DFT results

r2SCAN+D3(BJ) run on Zr4S2Se5Te [P3m1], -1.5% biaxial strain in the (0001) plane finished: density of electronic states g(E) within roughly 0.4 eV on either side of the Fermi level = 0.178 states/eV per atom, elastic strain energy = 4.826 meV atom⁻¹, average in-plane normal stress (+ tensile, − compressive) = -1.979 GPa
r²SCAN run on Fe5Co5PtNi [Imm2], +1% biaxial strain in the (001) plane finished: density of electronic states g(E) within roughly 0.4 eV on either side of the Fermi level = 0.468 states/eV per atom, near-EF spin polarization = -47.21 %, highest spin moment of any atom = 3.154 μB
r2SCAN+rVV10 run on NbW₃SSe₇ [P3m1] finished: density of electronic states g(E) within roughly 0.4 eV on either side of the Fermi level = 0.219 states/eV per atom
PBEsol run on Ta₂Zr₂S₆TeSe [Cm] finished: density of electronic states g(E) within roughly 0.4 eV on either side of the Fermi level = 0.394 states/eV per atom